We ran LDA on GaCl3 (P-1) and found that its computed VBM–CBM gap is 3.62 eV.

When Fe3CoMn2 (C2/m) (+1.6% biaxial strain in the (001) plane) is calculated with HSE, the computed VBM–CBM gap is 0.00 eV.

When corundum-type In2O3 (R-3c) (+2.25% shear strain between [0001] and [1-100]) is calculated with HSE, the computed VBM–CBM gap is 2.74 eV. As measured, unstrained In2O3 (corundum type, R-3c) has a band gap of 3.0 eV (approximate).

When C15H10Te2 (P-1) is calculated with HSE06+D3, the computed VBM–CBM gap is 1.24 eV.

We ran LDA on Zr3GeO8 (I-42m) and found that its computed VBM–CBM gap is 3.95 eV.

We ran GGA-PBEsol on Ti15Ru (Pm-3m) and found that its computed VBM–CBM gap is 0.00 eV.

When Cu2ZnSnS2Se2 (P1) (P1 order with 67% unlike pairs) is calculated with HSE, the computed VBM–CBM gap is 1.09 eV.

We ran GGA-PBEsol on Sc6SnGeS4 (C2/m) (-2% uniaxial strain along [010]) and found that its computed VBM–CBM gap is 0.00 eV.

We ran LDA on HP1-SiS2 (P2_1/c) and found that its computed VBM–CBM gap is 3.04 eV.

We ran optB88-vdW on Nb2MoAs6 (C222) and found that its computed VBM–CBM gap is 0.00 eV.

We ran PBEsol+DMFT on CoNi4 (R-3m) (+2.4% uniaxial strain along [0001]) and found that its computed VBM–CBM gap is 0.00 eV.

When MoSn3S5Se3 (Cm) is calculated with HSE, the computed VBM–CBM gap is 0.00 eV.

We ran r2SCAN+D3(BJ) on SbGa3Se6 (P2_1/m) (on the lattice of SbAs3Se6) and found that its computed VBM–CBM gap is 0.91 eV.

We ran r²SCAN on Bi2O3 (P31c) (-3.6% biaxial strain in the (0001) plane, other dimensions held) and found that its computed VBM–CBM gap is 2.03 eV. In the lab, unstrained Bi2O3 (α, monoclinic, P21/c) shows a band gap of 2.85 eV.

We ran HSEsol on ScInAl2N4 (P4/mmm) and found that its computed VBM–CBM gap is 2.59 eV.

When Zn2AgS4 (Fd-3m) (on the lattice of Co2AgS4) is calculated with HSE12s, the computed VBM–CBM gap is 0.00 eV.

We ran evGW@r2SCAN on Mg3Sc2O6 (R3m) and found that its computed VBM–CBM gap is 6.16 eV.

We ran GW (G0W0@r2SCAN) on Ba2HfOS3 (Immm) (+0.5% biaxial strain in the (001) plane) and found that its computed VBM–CBM gap is 3.11 eV.

When SnPb2TeO4Br2 (Amm2) (-2.4% biaxial strain in the (100) plane) is calculated with r2SCANh, the computed VBM–CBM gap is 2.23 eV.

We ran HSE on PdAu5Cu4 (Cmmm) and found that its computed VBM–CBM gap is 0.00 eV.

When Cd3Hg2S4Se (I-4m2) is calculated with HSE, the computed VBM–CBM gap is 1.04 eV.

We ran r2SCAN+SOC on MgAgZn2Se4 (P1) and found that its computed VBM–CBM gap is 0.00 eV.

When Ti3Ta2NbGe4 (Amm2) (-2% biaxial strain in the (001) plane) is calculated with r²SCAN, the computed VBM–CBM gap is 0.00 eV.

We ran GGA-PBEsol on Y3CoGaS7 (P6_3) (spins ferromagnetic) and found that its computed VBM–CBM gap is 0.00 eV.